Calculated properties

formula & space group & case & functional & result \\
\hline
chalcopyrite magnesium germanium diarsenide & - & - & HSE06 hybrid DFT & highest principal lattice thermal conductivity at 300 K from the Peierls–Boltzmann equation with the HSE06 hybrid functional 17.13 W/(m·K) \\
NaGe₃P₃ & Pmc2₁, no. 26 & - & HSE06 hybrid DFT & highest principal lattice thermal conductivity at 300 K from the Peierls–Boltzmann equation with the HSE06 hybrid functional 8.77 W/(m·K) \\
CdBeS2 & I-42d & temperature: 300 & HSE06 hybrid DFT & highest principal lattice thermal conductivity at 300 K from the Peierls–Boltzmann equation with the HSE06 hybrid functional 10.39 W/(m·K); average lattice thermal conductivity without isotope scattering at 300 K from the Boltzmann transport equation using HSE06 9.81 W/(m·K); four-phonon scattering fraction for heat-carrying phonons at 300 K (BTE, HSE06) 8.1 %; cutoff MFP giving half of the total lattice thermal conductivity at 300 K by the BTE with the HSE06 hybrid functional 235.7 nm; κ_lat (a axis, 300 K, HSE06 BTE) 10.39 W/(m·K); BTE-calculated LTC along the b axis at 300 K using HSE06 10.39 W/(m·K) \\
Ag₂MgSiSe₃S & Pc, no. 7 & temperature: 300 & HSE06 hybrid DFT & highest principal lattice thermal conductivity at 300 K from the Peierls–Boltzmann equation with the HSE06 hybrid functional 0.74 W/(m·K); average lattice thermal conductivity without isotope scattering at 300 K from the Boltzmann transport equation using HSE06 0.65 W/(m·K); four-phonon scattering fraction for heat-carrying phonons at 300 K (BTE, HSE06) 28.4 %; cutoff MFP giving half of the total lattice thermal conductivity at 300 K by the BTE with the HSE06 hybrid functional 46.3 nm; κ_lat (a axis, 300 K, HSE06 BTE) 0.60 W/(m·K); BTE-calculated LTC along the b axis at 300 K using HSE06 0.59 W/(m·K) \\